Simulation summary

formula & space group & case & theory & result \\
\hline
YSi₃ & I4/mmm & Mo_Y (12-fold site), 1/8 substitution & r2SCAN+D3(BJ) & substitution energy E_sub 3.5 eV \\
CoMnNbHf & F4̄3m & - & SevenNet-0 (machine-learned potential) & E_f -0.2 eV atom⁻¹ \\
InCoSc₃(101̄0) surface & P6₃/mmc & 17.7 Å thick layer & DFT (PBEsol) & computed electronic band gap 0.0 eV \\
AlIr₄(110) surface & I4/m & 8.5 Å thick layer & DFT (PBEsol) & computed electronic band gap 0.0 eV \\